First-principles data

We ran GGA-PBE on a neutral O monovacancy (next to 2 Re) in ReWO₆ [P4/mmm] (32-atom cell) and found that its mean outward relaxation of the nearest neighbours around the defect is 0.081 Å and its displacement d_max of the most displaced host atom is 0.141 Å.
We ran r2SCAN+rVV10 on a neutral Sb vacancy (site 1 of 2) in GeSb2Te4 [R3m] (28-atom cell) and found that its mean outward relaxation of the nearest neighbours around the defect is -0.047 Å and its displacement d_max of the most displaced host atom is 0.264 Å.
When a neutral Te monovacancy in Cd₃S₂Te [P3m1] (under -3% of biaxial strain in the (0001) plane (on the ordered crystal's own axes), 24-atom cell) is calculated with LDA, the mean outward relaxation of the nearest neighbours around the defect is -0.325 Å and the displacement d_max of the most displaced host atom is 0.649 Å.
We ran PBE+D3(BJ) on a neutral Se vacancy (site 1 of 3) in Hf2ZrSe6 [P-3m1] (36-atom cell) and found that its mean outward relaxation of the nearest neighbours around the defect is 0.056 Å and its displacement d_max of the most displaced host atom is 0.057 Å.